Calculated properties

| Crystal | Symmetry | System | Method | Remark | VBM depth below vacuum [eV] | experiment |
|---|---|---|---|---|---|---|
| ordered Sc0.5Al0.5N (11-20) surface | P3m1, trigonal | 6.7 Å slab | DFT (LDA) | - | 4.52 | - |
| Na3As-type lithium phosphide (11-20) surface | - | 10.6 Å slab | HSE06@PBE | - | 4.63 | - |
| BiSbSeTe2 | R3m, rhombohedral | two-dimensional (2D) nanosheet, 3L | PBE0@PBE | doubtful | 5.02 | - |
| ZrO2 | P42/nmc | (100) surface, 9.0 Å film | DFT-PBE | - | 5.07 | - |
| tetragonal cesium perrhenate (001) surface | I41/amd, tetragonal | 14.7 Å slab | DFT-PBEsol | - | 7.44 | - |
| Na2PdAs2 | Cmcm | (100) surface, 12.0 Å film | DFT-PBE | - | 3.12 | - |
| PbCdS2 | R-3m | (10-10) surface, 6.9 Å film | PBE0@PBE | - | 6.27 | - |
| GeSiO4 | P21 | (001) surface, 14.1 Å film | DFT-PBEsol | - | 8.06 | - |
| SnMgO2 (100) surface | P4/nmm, tetragonal | 6.2 Å slab | PBE+D3 | - | 5.52 | - |
| InGaAlAs3 | P3m1 | (11-20) surface, 4.1 Å film | HSE06@PBE | - | 5.75 | - |
| Lu2S3 | R-3c | (0001) surface, 6.0 Å film | DFT-PBEsol | - | 4.72 | - |
| MoO3-II | P21/m | sheet, 2 layers | DFT (LDA) | - | 8.73 | MoO3 (Pnma): ionisation energy 9.5 eV |
| NaO3Cl (001) surface | P21/m, monoclinic | 12.4 Å slab | DFT-PBEsol | - | 6.76 | - |
| Al5PAs3Sb (11-20) surface | R3m, rhombohedral | 6.1 Å slab | DFT (LDA) | - | 5.17 | - |
| CaSO4 | F-43m | (110) surface, 9.1 Å film | HSE06@PBE | - | 7.98 | - |
| Sb4Se3S3 | - | sheet | DFT-PBE | - | 5.29 | - |
| IrSbTe (100) surface | Pca21, orthorhombic | 9.6 Å slab | DFT-PBE | - | 4.69 | - |
| InBP2 | P3m1 | (11-20) surface, 3.6 Å film | DFT (LDA) | - | 5.44 | - |
| ordered SnSe0.5Te0.5 (11-20) surface | R-3m, rhombohedral | 4.3 Å slab | revTPSS | - | 4.79 | - |
| InGaAl2P4 (010) surface | Cm, monoclinic | 9.9 Å slab | DFT-PBEsol | - | 5.45 | - |
| MgZnSSe | P3m1 | (11-20) surface, 4.0 Å film | DFT-PBE | - | 6.37 | - |
| monoclinic InSe | C2/m | sheet, 3 layers | PBE+D3(BJ) | - | 5.47 | - |
| Y2PtPdBi2 (11-20) surface | R3m, rhombohedral | 4.7 Å slab | DFT-PBE | - | 3.23 | - |
| geikielite (MgTiO3) | R-3 | (0001) surface, 18.5 Å film | BLYP | - | 5.76 | - |
| aluminum tantalate (001) surface | P2/c, monoclinic | 7.3 Å slab | DFT (r2SCAN) | - | 6.91 | - |
| WSeTe | P63mc, hexagonal | two-dimensional (2D) nanosheet, thickness 1 layer | DFT (LDA) | doubtful | 5.57 | - |
| alpha-cristobalite-like carbon dioxide (001) surface | - | 12.7 Å slab | BLYP | - | 9.10 | - |
| BaTeS2 (100) surface | P-421m, tetragonal | 3.6 Å slab | DFT-PBEsol | - | 4.43 | - |
| CsKSiF6 (110) surface | F-43m, cubic | 9.1 Å slab | DFT-PBEsol | - | 8.00 | - |
| thallium(I) oxide | R-3m, rhombohedral | two-dimensional (2D) nanosheet, 2L | r2SCAN+rVV10 | - | 4.97 | - |
| In2GaAlAs4 (010) surface | Cm, monoclinic | 4.2 Å slab | LAK | - | 5.50 | - |
| platinum(II) sulfide (101) surface | P42/mmc, tetragonal | 15.1 Å slab | DFT (r2SCAN) | - | 5.62 | - |